Computed values

Crystal, Space group, Case, Method, Remark, Calculated bandgap [eV], lab value
Ge₄S₂SeTe, Cm, -, rev-vdW-DF2, -, 0.80, -
BaPSe₃, P2₁/c, "(010) facet, film thickness 8.1 Å", hybrid DFT (HSE06), "doubtful: the step to a band edge, which was taken from another method's bands, may not hold here", 0.30, -
AsIn, -, "(110) thin film, approximately 9 Å thick, with P on the outermost As sites", HSE03, -, 1.42, -
CsO, Immm, -, HSE03, -, 2.96, -
MoSTe, Cm, "two-dimensional structure, 2 monolayers", DFT (LDA), -, 0.89, -
CTa₂, Pbcn, -, WC, -, 0.00, "CTa2 (hexagonal): band gap 0 eV (metallic, no gap)"
AlInK₂Te₄, I-42m, -, DFT-PBE, -, 1.28, -
HfZrCl8, P2, -, HSE06@PBE, -, 5.23, -
PbSn4Se5, I4/mmm, "(110) surface, 6.0 Å film", DFT (r2SCAN), -, 1.06, -
C₂SiSn, P6₃mc, "(10-10) facet, film thickness 11.6 Å", DFT-PBE, doubtful: the gap is so narrow that the bands may be crossed or inverted, 0.02, -
BrIO₂Sb₂, P4mm, -, hybrid DFT (HSE06), -, 1.93, -
Mg₃O₈Sn₂Zn, R-3m, -, HSE06@PBE, -, 2.99, -